Simulation summary

HSE06 run on Ca5Si2N6 (space group C2/m) finished: calculated least direct gap = 3.79 eV
r²SCAN run on Nb2N (space group I41/amd) finished: volume = 13 Å³ per atom